First-principles data

orthorhombic Ni3Cu2Ge [Cmmm, no. 65] by r2SCAN meta-GGA -> ε′(633 nm) -8.5, imaginary dielectric function ε2(633 nm) 21
monoclinic BaSn2O3 [C2, no. 5] by r2SCAN meta-GGA -> average atomic basin volume of barium from Bader analysis 26.3 Å^3, average atomic basin volume of tin from Bader analysis 26.8 Å^3, average atomic basin volume of oxygen from Bader analysis 15.9 Å^3
orthorhombic CaMnAl4 [Pmma, no. 51] by r2SCAN meta-GGA -> 3d-projected local density of states at the Fermi level per eV per calcium atom 0.27, 3d-projected local density of states at the Fermi level per eV per manganese atom 0.85, 3p-projected local density of states at the Fermi level per eV per aluminum atom 0.24
orthorhombic BaS2 [Immm, no. 71] by r2SCAN+rVV10 -> per-atom electron population of the occupied Ba(5p) states 6.0, normalized first moment of the occupied Ba 5p projected density of states about the VBM -12.57 eV, per-atom electron population of the occupied S(3p) states 4.8, normalized first moment of the occupied S 3p projected density of states about the VBM -2.70 eV
orthorhombic InGa2Sn4 [Cmmm, no. 65] by r2SCAN meta-GGA -> average net Bader charge per In atom 0.20 e, average net Bader charge per Ga atom -0.07 e, average net Bader charge per Sn atom -0.02 e
SrSn3S4 [Pm] by r2SCAN+rVV10 -> average net Bader charge per Sr atom 1.53 e, average net Bader charge per Sn atom 0.99 e, average net Bader charge per S atom -1.12 e
triclinic BiVO(PO4) [P-1, no. 2] by r2SCAN+U shifted to the HSE06 gap -> refractive index at 589 nm nearly normal to the ab plane 2.10, index of refraction at 45° to the a-axis for a wavelength of 589 nm 2.19, real part of the refractive index at 589 nm with the electric field 38° off the b axis 2.33
tetragonal MgPd8 [I4/mmm, no. 139] by r2SCAN meta-GGA -> unscreened free-carrier plasma energy ħω_p 5.54 eV, minimum unscreened plasma energy over polarizations 5.46 eV, lowest plasmon energy 7.45 eV, plasmonic quality factor −ε1/ε2 at 633 nm 0.74, solar energy absorption of an opaque layer 28 %, daylight transmission at 10 nm thickness 24 %
Rb2CeSb2O6 [C2/m] by r2SCAN+rVV10 shifted to the HSE06 gap -> refractive index at 589 nm for light polarized along c 1.86, refractive index nb at 589 nm 1.98, RI (589 nm, ⊥ bc plane) 2.01
orthorhombic BaAuInSn2 [Imm2, no. 44] by r2SCAN meta-GGA -> ε′(633 nm) 0.69, imaginary dielectric function ε2(633 nm) 23
triclinic Cu3AuS2 [P1, no. 1] by r2SCAN meta-GGA -> formation energy from the elements -0.2 eV/atom
La3NiGa8Al2 [Pmmm] by r2SCAN meta-GGA -> average atomic basin volume of lanthanum from Bader analysis 23.2 Å^3, average atomic basin volume of nickel from Bader analysis 20.7 Å^3, average atomic basin volume of gallium from Bader analysis 21.5 Å^3, average atomic basin volume of aluminum from Bader analysis 11.4 Å^3
rhombohedral Y7RuI12 [R-3, no. 148] by HSE06 hybrid DFT -> computed band gap Eg 0.3 eV
monoclinic HgMnBr3 [C2/m, no. 12] by r2SCAN+U+rVV10 -> mean combined spin moment of each Mn atom and the polarization it induces 5 μB
hexagonal Gd3CuAl3Ge2 [P-62m, no. 189] by r2SCAN meta-GGA -> principal EFG component Vzz at the Gd site 5.42 ×10²¹ V/m², asymmetry parameter of the electric field gradient at Gd 0.23, absolute value of eQV_zz/h at the gadolinium nucleus 166 MHz, maximum gadolinium nuclear quadrupole resonance (NQR) frequency 83.9 MHz, principal EFG component Vzz at the Cu site -1.29 ×10²¹ V/m², asymmetry parameter of the electric field gradient at Cu 0.10
monoclinic Mg8IrGe2 [C2/m, no. 12] by r2SCAN meta-GGA -> V/N 19 Å3/atom